We ran DFT (r2SCAN) on orthorhombic CoDyMg in Cmcm and found that its density is 6.28 g/cm³, its energy above competing phases is 0 meV/atom and its states at Fermi level is 0.44 per eV per atom.